compound  symmetry  case  method  isotropic hyperfine parameter a for ¹⁷O [MHz]  ¹⁷O dipolar hyperfine coupling T (A∥ = a_iso + 2T) [MHz]  quadrupolar coupling constant χ of oxygen-17 [MHz]  EFG asymmetry parameter η  integrated spin magnetization in the atom's Voronoi volume [electrons]  s-projected spin magnetization within the atom's PAW sphere [electrons]
HfZrO4  Pc  Ga on Hf's site next to N on O's site, polar orthorhombic phase, Hf and Zr in alternate (001) planes, charge +3, spin 1/2, on the O site with 1 Hf and 2 Zr at a mean 2.11 Å, about C1 symmetry, nucleus: O with 1 N at 1.35 Å, 1 Hf at 2.16 Å and 1 Zr at 2.36 Å, 1.35 Å from the atom with the most spin  HSE06  -9.76  -21.3  -13.0  0.54  0.111  0.002